Al2TiO5 [Cc] | r2SCAN+rVV10 | enthalpy of formation: -3.4 eV per atom [experimental value: Al2TiO5 (Cmcm): formation enthalpy = -2607 kJ/mol, or -3.3775 eV/atom (298 K)]
Li2CuMn3O8 [C2/m, no. 12] | r2SCAN+U | enthalpy of formation: -1.9 eV per atom
B-Nb2O5 [C2/c], no spin | PBE | enthalpy of formation: -2.6 eV per atom [experimental value: Nb2O5 (high-temperature form, P2/m): formation enthalpy = -454 kcal/mol (298 K)]
Hf3Pt2Ge3 [Cmcm] | r2SCAN | enthalpy of formation: -0.8 eV per atom
YNi2Zn [Pmma] | r2SCAN | enthalpy of formation: -0.4 eV per atom
Na2RhH5 [Fmm2] | r2SCAN | enthalpy of formation: -0.2 eV per atom
LiNi3C [Pm-3m] | r2SCAN | enthalpy of formation: 0.0 eV per atom
Rb4Pb2Ti3O7 [P-1], no spin | r2SCAN+rVV10 | enthalpy of formation: -2.4 eV per atom
CsMoO3Cl [Pnma] | r2SCAN | enthalpy of formation: -2.1 eV per atom
NaVBr3 [R3c, no. 161] | r2SCAN+U+rVV10 | enthalpy of formation: -1.4 eV per atom
MnFeGaO4 [Cm] | r2SCAN+U | enthalpy of formation: -1.9 eV per atom
RbLaGeS4 [P21] | r2SCAN+rVV10 | enthalpy of formation: -1.5 eV per atom
KVF3 [I4/mcm] | r2SCAN+rVV10 | enthalpy of formation: -3.1 eV per atom
SrAg4In [P-62m, no. 189], spin-restricted | r2SCAN | enthalpy of formation: -0.2 eV per atom
ordered CoI0.5Br1.5 [P222_1, no. 17] | r2SCAN | enthalpy of formation: -0.6 eV per atom
LiMn3Fe3P4 [P-6m2, no. 187] | r2SCAN | enthalpy of formation: -0.5 eV per atom
CsRhF7 [C2/m, no. 12] | r2SCAN | enthalpy of formation: -1.8 eV per atom
Al3BO6 [Pmn21] | r2SCAN+U | enthalpy of formation: -3.2 eV per atom
NbSe2Br2 [P-1, no. 2] | PBE | enthalpy of formation: -0.8 eV per atom
YHSe [P-6m2, no. 187] | HSE06 | enthalpy of formation: -1.6 eV per atom
BaB6O10 [P2_1, no. 4] | r2SCAN | enthalpy of formation: -2.7 eV per atom
Sr3Fe3O8 [Pmmm, no. 47] | r2SCAN | enthalpy of formation: -2.3 eV per atom
SmZn4 [I4/mmm, no. 139] | PBE | enthalpy of formation: -0.3 eV per atom
iridium pentafluoride [C2/c, no. 15] | r2SCAN | enthalpy of formation: -1.6 eV per atom